formula, space group, method, remark, top optical phonon [cm-1]
orthorhombic BaMgHfZrO₆, "Pmmm, #47", MACE-MPA-0 (machine-learned potential), without LO-TO splitting, 791